Simulation summary

| Compound | Symmetry | Method | Result |
|---|---|---|---|
| Li₄Fe₂SiO₇ | P1̄ | r²SCAN+U | effective mass of electrons 8.00 mₑ |
| NaMnAm3Ti3O12 | P1 | r²SCAN+U | magnitude of C_Q(Mn) 7.50 MHz; Mn NQR frequency ν_NQR (highest line) 2.14 MHz |